{"compound": "alpha-CuI2O6", "system": "chromium on the copper site (CrCu), on 1 of 4 sublattice sites", "method": "r2SCAN", "total magnetization of the cell [μB]": 5, "maximum atom-resolved spin moment [μB]": 2.545}
{"compound": "4H-ZnS", "space_group": "P6_3mc", "system": "scandium on the zinc site (ScZn) (site 2 of 2), on 1 of 16 sublattice sites", "method": "r2SCAN", "remark": "doubtful: the moment doesn't fit the electron count, so bands are partly filled on this k-mesh", "total magnetization of the cell [μB]": 0.889, "maximum atom-resolved spin moment [μB]": 0.488}
{"compound": "rutile SnO2", "space_group": "P42/mnm", "system": "Ag substituting for Sn, 1 in 8", "method": "TM", "remark": "doubtful: the moment doesn't fit the electron count, so bands are partly filled on this k-mesh", "total magnetization of the cell [μB]": 0.500, "maximum atom-resolved spin moment [μB]": 0.161}
{"compound": "BaFeTeO6", "space_group": "P312", "system": "neutral O vacancy, 27-atom cell", "method": "PBEsol+SOC", "remark": "doubtful: the moment doesn't fit the electron count, so bands are partly filled on this k-mesh", "total magnetization of the cell [μB]": 3.766, "maximum atom-resolved spin moment [μB]": 2.810, "largest absolute orbital contribution to an atom's magnetic moment [μB]": 0.147}
{"compound": "NaFeSe2O8", "space_group": "C2/m", "system": "Cl substituting for O (site 3 of 3), 1 in 24", "method": "HLE16", "total magnetization of the cell [μB]": 14, "maximum atom-resolved spin moment [μB]": 3.951}
{"compound": "CsTlTe", "space_group": "P3m1", "system": "mercury on the thallium site (HgTl), on 1 of 9 sublattice sites", "method": "LDA", "remark": "doubtful", "total magnetization of the cell [μB]": 0.492, "maximum atom-resolved spin moment [μB]": 0.061}
{"compound": "WMoSeTe3", "space_group": "P-6m2", "system": "V substituting for W (next to 6 Te), 1 in 6", "method": "r2SCAN+rVV10", "remark": "doubtful: the moment doesn't fit the electron count, so bands are partly filled on this k-mesh", "total magnetization of the cell [μB]": 0.748, "maximum atom-resolved spin moment [μB]": 0.796}
{"compound": "Cd2SnO4", "space_group": "Pbam", "system": "scandium on the tin site (ScSn), on 1 of 4 sublattice sites", "method": "r2SCAN", "total magnetization of the cell [μB]": 1, "maximum atom-resolved spin moment [μB]": 0.138}